{"compound": "hydroxylated α-cristobalite SiO2(101) with 4.9 single silanols per nm²", "system": "etch step (*O)3Si(OH) + HCl(g) + H2O(g) → (*O)3SiCl + H2O(g) + H2O(g) (HCl replacing OH, with H2O as the proton's relay), simulation cell with a 1.63 nm² cross-section parallel to the surface", "method": "ωB97M-V//r2SCAN+rVV10 with a CCSD(T) cluster correction", "remark": "not checked against measurements", "pre-reaction coadsorption energy of both molecules, negative when bound [eV]": -0.95, "reaction energy ΔE = E(separated products) − E(separated reactants) [eV]": 0.23, "E(adsorbed products) − E(separated reactants) [eV]": -0.24, "total desorption energy of both gaseous products [eV]": 0.46}